Simulation summary

rhombohedral CsBaBr3 in R3c by PBEsol, with HSE06's band energies -> weighted electron mobility, the mobility times the density-of-states mass to the power 3/2 6 cm²/(V s), weighted hole mobility, the mobility times the density-of-states mass to the power 3/2 4 cm²/(V s), hole mobility in the basal plane, where the crystal is tetragonal, trigonal or hexagonal 0.0 cm²/(V s), electron mobility along c, where the crystal is tetragonal, trigonal or hexagonal 21 cm²/(V s), ambipolar mobility 0.6 cm²/(V s)
tetragonal MgBeSe2 in I-42d by PBEsol, with HSE06's band energies -> weighted electron mobility, the mobility times the density-of-states mass to the power 3/2 47 cm²/(V s), electron mobility along c 160 cm²/(V s)
AgBSe2 in I-42d by PBEsol, with HSE06's band energies -> weighted electron mobility, the mobility times the density-of-states mass to the power 3/2 46 cm²/(V s), electron mobility along c 260 cm²/(V s)
tetragonal ZnBeTe2 in P-4m2 by PBEsol, with HSE06's band energies -> weighted electron mobility, the mobility times the density-of-states mass to the power 3/2 55 cm²/(V s), electron mobility along c, where the crystal is tetragonal, trigonal or hexagonal 360 cm²/(V s)